First-principles data

- (101̄0) α-quartz SiO₂ bearing 7.6 vicinal OH groups per nm², etch step (*O)3Si(OH) + HF(g) + H2O(g) → (*O)2SiF(OH) + *OH + H2O(g) (HF breaking the Si-O back bond, with H2O as the proton's relay), A_cell = 1.31 nm²: rev-vdW-DF2//r2SCAN+rVV10 (remark: not checked against measurements; a better way to the gas may need less) desorption energy E_des of the volatile product 0.45 eV
- amorphous Si3N4 with 4.3 NH2 and 4.3 NH per nm², reaction NH2* + H2S → SH* + NH3 (surface group's replacement), A_cell = 1.16 nm²: r2SCAN+rVV10 (remark: not checked against measurements; includes a rearrangement after desorption; its edge-sharing tetrahedra may be unusually reactive; one patch of a glass that a learned potential made; the by-product is still bonded) E_des of the gas-phase product -0.29 eV